DFT results

Ca4TeSF4 in C2/m; r2SCAN; density: 3.339 g/cm³; mean distance to the nearest neighbour: 2.413 Å; lattice constant a: 14.86 Å; lattice constant b: 4.027 Å; lattice constant c: 7.450 Å; β of the conventional cell: 117.9 °
Zr4V2CN5 in P3m1, No. 156; r2SCAN; density: 6.879 g/cm³; mean distance to the nearest neighbour: 2.194 Å; lattice constant a: 3.074 Å; lattice constant c: 16.19 Å; mean distance from the Zr site to its 6 nearest neighbours: 2.272 Å
Mg2Cd4SeSTe4 in Cm, No. 8; HSE06; density: 4.892 g/cm³; mean distance to the nearest neighbour: 2.698 Å; lattice constant a: 23.30 Å; lattice constant b: 4.468 Å; lattice constant c: 7.742 Å; β of the conventional cell: 109.4 °
La3YLu2Sb3Bi3 in Cm, No. 8; r2SCAN; density: 7.815 g/cm³; mean distance to the nearest neighbour: 3.144 Å; lattice constant a: 7.845 Å; lattice constant b: 13.59 Å; lattice constant c: 7.818 Å; β of the conventional cell: 109.5 °